Within PBEsol, CoFe(010) (Cmmm) (t_film = 4.0 Å) is found to have a mean nearest-neighbour distance of 2.353 Å, a slab thickness between the outermost nuclei of 2.023 Å and a separation of the closest pair of atoms of 2.294 Å.